compound  space group  method  result
Tl2SrMnCl6  R-3  r²SCAN+U+rVV10  occupied Cl 3p band center relative to the valence band maximum -1.85 eV
NaAgZrSe3  P21/m  r²SCAN shifted to the HSE06 gap  RI at 589 nm (37° from the c axis) 3.12; real part of the refractive index at 589 nm with the electric field 52° off the a axis 3.38; refractive index n_b at 589 nm 3.74
tau7-Fe2Al3Si3  -  r²SCAN  Fe–Si nearest-neighbor distance 2.24 angstrom; Fe–Al nearest-neighbor distance 2.39 angstrom; Al–Si nearest-neighbor distance 2.47 angstrom
Sr2NiAl4Ge2  I4/mmm  r²SCAN  real part ε_1 of the complex permittivity for 633 nm light 13; ε_2 at 633 nm 21